Q: What does GGA-PBEsol give for the (110) surface of PtHgSn (space group F-43m) (11.3 Å film)?
A: The workfunction is 4.62 eV.